{"compound": "beta-Ga2O3", "space_group": "C2/m", "system": "Be on Ga's site, on the Ga site with 4 O neighbours at a mean 1.84 Å, net spin 2 μB at charge +1 and 1 μB at charge 0", "method": "DD-r²SCAN", "remark": "the same atoms are lower as another defect", "(0/+) charge transition level above the VBM [eV]": 1.31, "(0/+) charge transition level below the CBM [eV]": 4.23}
{"compound": "orthorhombic Sb₂S₃", "system": "interstitial arsenic atom (Asᵢ)", "method": "HSE06", "remark": "a lower state may be missing; a charge may not be stable; an unsure finite-size correction; this method missed its lab check", "(3+/5+) charge transition level above the VBM [eV]": 0.21, "(3+/5+) charge transition level below the CBM [eV]": 1.62}
{"compound": "wurtzite ZnO", "space_group": "P6₃mc", "system": "vacancy–sulfur defect pair (VZn–SO), in its lowest form at each charge", "method": "r2SCAN", "remark": "not checked against measurements", "(0/+) charge transition level above the VBM [eV]": 0.28, "linear pressure coefficient of ε(+1/0) − E_VBM [meV/GPa]": -35, "rate of change with pressure of EC − ET for the (+1/0) level [meV/GPa]": 45}
{"compound": "vanadium on Sn's site in free-standing monolayer 1T-SnS2", "method": "dielectric-dependent range-separated hybrid r²SCAN", "remark": "such values missed their lab check", "(0/+) charge transition level above the VBM [eV]": 1.43, "(0/+) charge transition level below the CBM [eV]": 2.15, "ε(+1/0) − E_vac [eV]": -6.59, "(-/0) charge transition level above the VBM [eV]": 1.66, "(-/0) charge transition level below the CBM [eV]": 1.93, "ε(0/-1) − E_vac [eV]": -6.37}